DFT results

We ran LAK + defect scattering theory on Ga substituting for Mo (Ga_{Mo}) in tetragonal MoSi₂ (moly disilicide) [I4/mmm, no. 139] (remark: not checked against measurements; only the initial slope, as a whole at.% may add far less; may not be converged with the cell's size) and found that its average residual resistivity per at.% over crystal directions, dilute limit is 254 μΩ cm per at.%.

When Fe on Ru's site in RuAl [Pm-3m] is calculated with RPBE + defect scattering theory (remark: not checked against measurements), the specific residual resistivity (dilute limit) is 3.36 μΩ cm per at.%.

We ran RPBE + defect scattering theory on a Cu-on-Al antisite defect (Cu_{Al}) in monoclinic CuAl intermetallic [C2/m, no. 12] (Al 4i site having Cu as its 1NN at 2.50 Å, cell setting with β = 125°) (remark: not checked against measurements) and found that its average residual resistivity per at.% over crystal directions, dilute limit is 2.91 μΩ cm per at.%.

When a substitutional Se atom (Se_{Nb}) in cubic Nb (columbium) [Im3̄m, no. 229] is calculated with LAK + defect scattering theory, the specific residual resistivity (dilute limit) is 5.90 μΩ cm per at.%.